Calculated properties

BEEF-vdW predicts that a gallium substitutional on aluminum in AlCu7 (Fm-3m, No. 225) (sublattice concentration 1/4) has a near-Fermi-level density of states (DOS, window half-width ≈ 0.4 eV) of 0.285 states/eV per atom.
r²SCAN+D3(BJ)-ATM+SOC gives a neutral La interstitial in La2Cu6P3 (P31m) (33-atom cell) a near-Fermi-level density of states (DOS, window half-width ≈ 0.4 eV) of 0.322 states/eV per atom.
PBEsol gives Sc substituting for Ti in TiTaW4 (Cmmm) (1 in 6) a near-Fermi-level density of states (DOS, window half-width ≈ 0.4 eV) of 0.717 states/eV per atom.
LDA predicts that NScZr3 (Pm-3m, No. 221) has a near-Fermi-level density of states (DOS, window half-width ≈ 0.4 eV) of 0.933 states/eV per atom.